O(2×2)/Ru(0001) surface with hcp-site O at 1/4 ML coverage, intact adsorbed HfI4, coverage 0.99 per nm² | r²SCAN on r²SCAN+rVV10 geometries (remark: partly dissociated, with a bond stretched by over 18%; a bond of the surface opens) | work function with the adsorbate: 5.07 eV
clean Mo(110), adsorbed product of the step GaMe3 → GaMe2* + Me*, coverage 0.89 per nm² | r²SCAN on r²SCAN+rVV10 geometries (remark: the product may have lower forms) | work function with the adsorbate: 4.14 eV
clean Ir(111), intact adsorbed PH3, coverage 0.98 per nm² | r²SCAN on r²SCAN+rVV10 geometries (remark: at best metastable, as a reacted form is lower) | work function with the adsorbate: 4.74 eV
bare Cu(111), adsorbed product of the step MoOCl4 → MoOCl3* + Cl*, coverage 1.14 per nm² | r²SCAN on r²SCAN+rVV10 geometries (remark: may be in another magnetic state; the product may have lower forms) | work function with the adsorbate: 5.39 eV